Simulation summary

1. monoclinic HfO2 (#14), O–O complex (O_i–O_i), charge +1, spin 1/2, about C1 symmetry, nucleus: Hf with 8 O at 2.04 to 2.82 Å, 2.82 Å from the atom with the most spin: HSE06 (remark: the isotropic part lacks core polarization) isotropic component of the ¹⁷⁷Hf hyperfine tensor 5.39 MHz, ¹⁷⁷Hf dipolar HFC A_dip (A∥ = A_iso + 2A_dip) 2.10 MHz